First-principles data

Cs2CuNiAs2 (P1); HSE06 (remark: doubtful: it includes the strain energy of another functional's geometry); energy of mixing from CsCuAs and CsNiAs in the C2/m structure: 16.48 meV/atom